Crystal & Case & Method & Remark & NQCC C_Q for ¹⁷O [MHz] \\
\hline
InGaZnO$_{4}$ in the amorphous state & O atom (bonded to 2 In, 1 Ga and 1 Zn; 3.86 Å from the defect) at interstitial H (charge +1; as a hydroxyl; nearest metals Ga at 2.3 Å, In at 2.6 Å, Ga at 2.6 Å, Zn at 2.7 Å and Ga at 2.9 Å) & HSE06 on r²SCAN geometries & such values missed their lab check; a learned potential made the glass & -2.45 \\